Calculated properties

Zr6ZnIn5 (Cmmm); DFT-r2SCAN; volume: 21.4 Å3/atom
ZrPd3Si3 (Cmcm); DFT-r2SCAN (remark: metallic, and in good metals electrons carry most of the heat); bulk-to-shear modulus ratio: 2.51; longitudinal sound velocity: 5.63 km/s; transverse acoustic velocity: 2.87 km/s; Debye-averaged speed of sound: 3.22 km/s; Debye temperature: 388 K; amorphous limit of the lattice thermal conductivity: 1.0 W/m-K
ScNbGa (P4/nmm); DFT-r2SCAN; reflectivity at 450 nm: 51 %; reflectivity at 550 nm: 56 %; reflectivity at 633 nm: 57 %; reflectivity at 650 nm: 59 %
Ti3Ni4Bi4 (I-42m); DFT-r2SCAN; EFG V_zz (Ni): -3.45 ×10²¹ V/m²; (V_xx − V_yy)/V_zz at the Ni site: 0.10; magnitude of C_Q(Ni): 13.5 MHz; Ni NQR frequency ν_NQR (highest line): 6.76 MHz